First-principles data

Ga4PAs2Sb (space group Amm2), Ge substituting for P, 1 in 4 | vdW-DF3-opt1 | calculated energy of the lowest unoccupied state relative to the highest occupied state 0.000 eV